Computed values

According to GGA-PBEsol, Ga2AlB3N2As4 (space group Cm) has an avg. NN distance (B) of 1.707 Å and an avg. NN distance (Al) of 2.293 Å.